Calculated properties

When KBeScTe3 (space group Cmcm, orthorhombic) is calculated with r2SCAN+rVV10, the average atomic basin volume of potassium from Bader analysis is 22.0 Å^3, the average atomic basin volume of beryllium from Bader analysis is 3.3 Å^3, the average atomic basin volume of scandium from Bader analysis is 11.6 Å^3 and the average atomic basin volume of tellurium from Bader analysis is 46.3 Å^3.